First-principles data

According to DFT (PBE), YNbO4 (space group P21) has a harmonic mean of the directional hole effective masses of 1.957 m_0, a Voigt–Reuss–Hill shear modulus of 70.65 GPa and an aggregate Young's modulus Y (VRH) of 180.3 GPa.
According to r2SCAN+D3(BJ), a sheet of SnSSe (space group Cm) (1 layer) has a harmonic mean of the directional hole effective masses of 0.403 m_0.
At the DFT (PBE) level, ordered K₀.₅Rb₁.₅FCl (space group Pm) (remark: doubtful) shows a harmonic mean of the directional hole effective masses of 6.529 m_0.
At the r2SCAN meta-GGA level, ordered Sc₀.₅In₀.₂₅Al₀.₂₅N (space group Pmm2) shows a harmonic mean of the directional hole effective masses of 0.588 m_0.
At the DFT (PBE) level, Ca3Zn6As3BiP2 (space group P31m) shows a harmonic mean of the directional hole effective masses of 0.150 m_0 and an E_mix (ref. CaZn₂AsBi and CaZn₂AsP, both P3m1) of 5.256 meV/atom.
According to DFT (PBE), a free-standing 2D crystal of ordered W₀.₅Mo₀.₅Se₀.₅S₀.₅Te has a harmonic mean of the directional hole effective masses of 3.287 m_0 and an enthalpy of mixing from the two-dimensional end members WMoS₂Te₂ and WMoSe₂Te₂ of the same structure type of -2.774 meV/atom.
According to DFT-LDA, Sc10InGaN12 (space group C2/m) has a harmonic mean of the directional hole effective masses of 0.385 m_0.
At the PBE+D3(BJ) level, a free-standing 2D crystal of Cu₂Bi₂Al₂S₃Cl₈ (space group P6₃/m) (1L) shows a harmonic mean of the directional hole effective masses of 0.308 m_0.
According to rev-vdW-DF2, ordered Cd₀.₂₅Mg₀.₂₅Zn₀.₅Te (space group Pm) has a harmonic mean of the directional hole effective masses of 0.265 m_0.
According to DFT-LDA, ordered Sn₀.₁₂₅Ge₀.₁₂₅Si₀.₇₅O₂ (space group C2/m) has a harmonic mean of the directional hole effective masses of 1.250 m_0 and an E_mix (ref. SnSi₃O₈ and GeSi₃O₈, both C2/m) of 12.73 meV/atom.
According to r2SCAN+D3(BJ), ordered MoS₁.₅Te₀.₅ (space group Cm) has a harmonic mean of the directional hole effective masses of 0.953 m_0.
According to DFT (PBE), ordered Ba₁.₇₅Sr₀.₂₅ZnS₃ (space group Pm) has a harmonic mean of the directional hole effective masses of 0.669 m_0 and an E_mix (ref. Sr₂ZnS₃ and Ba₂ZnS₃, both Pnma) of 0.314 meV/atom.
According to DFT (PBEsol), Li₂CaNb₂O₇ (space group Cmcm) (remark: doubtful) has a harmonic mean of the directional hole effective masses of 2.217 m_0.
At the r2SCAN meta-GGA level, a free-standing 2D crystal of rhombohedral CrCl₃ (2-layer slab) shows a harmonic mean of the directional hole effective masses of 2.592 m_0 and a maximum site-projected spin moment of 2.956 μB.
At the DFT-LDA level, MgGeTi₂O₆ (space group R3) shows a harmonic mean of the directional hole effective masses of 5.541 m_0, a Voigt–Reuss–Hill shear modulus of 53.05 GPa, an aggregate Young's modulus Y (VRH) of 143.8 GPa and a Γ-point frequency of the computational cell's topmost phonon branch of 704.3 cm-1.
At the r2SCAN+rVV10 level, SiO₂ (space group P6₃22) shows a harmonic mean of the directional hole effective masses of 1.721 m_0.